| crystal | space group | system | measured | theory | formation enthalpy [eV atom⁻¹] |
|---|---|---|---|---|---|
| Zn₂TiTe₄ | P4/mmm | - | - | r2SCAN+rVV10 | -0.32 |
| Rb₅Li₅CdMn₄Se₁₀ | Cm | - | - | r2SCAN+rVV10 | -1.28 |
| Cs₅CuGe₂S₈ | Immm | - | - | r2SCAN meta-GGA | -1.00 |
| Ti₃Ni₈Zn₅ | Pm3̄m | - | - | DFT (PBEsol) | -0.37 |
| Cu₆Si₈CO₂₂F₄ | P1̄ | - | - | r2SCAN+U+rVV10 | -2.33 |
| RuIrSn6 | C2221 | - | - | r2SCAN meta-GGA | -0.12 |
| GeWTe₃ | Pnma | - | - | r2SCAN+rVV10 | 0.01 |
| ZnAl₂Se₄ | P4̄2c | - | - | r2SCAN meta-GGA | -0.90 |
| Li6Mn2ON2S | Pc | - | - | PBE0 | -1.03 |
| Mg₂Al₂Se₅ | P3̄m1 | - | - | r2SCAN+rVV10 | -1.21 |
| PtAu2CrO6 | Cmmm | - | - | r2SCAN+U | -0.74 |
| BaPdAl2O5 | Cmcm | - | - | r2SCAN meta-GGA | -2.63 |
| AuGeNbO₅ | P3̄ | - | - | r2SCAN meta-GGA | -1.87 |
| MnCrOF₂ | P1 | - | - | r2SCAN+U | -2.47 |
| Ti₃V₂N₅ | P4/mmm | spin polarisation off | - | r2SCAN meta-GGA | -1.62 |
| Pr2B4O8ICl | P1 | - | - | r2SCAN+rVV10 | -2.84 |
| NaMgHf3N5 | Cm | - | - | r2SCAN meta-GGA | -1.62 |
| CuInO | P3̄ | - | - | r2SCAN meta-GGA | -0.93 |
| Cs2AgBi | Cmcm | - | - | r2SCAN meta-GGA | -0.43 |
| Na₃V₅O₁₂ | P1̄ | - | - | r2SCAN+U | -2.46 |
| Al₃O₄(OH) | Cc | - | - | r2SCAN meta-GGA | -2.91 |
| Si4O7 | R-3 | - | - | r2SCAN+U | -2.91 |
| Ba2SmMgN3 | C2/m | - | - | r2SCAN meta-GGA | -0.94 |
| K₂MnO₄ | Pnma | - | formation enthalpy = -1180 kJ/mol, or -1.747 eV/atom (orthorhombic) | r2SCANh | -1.68 |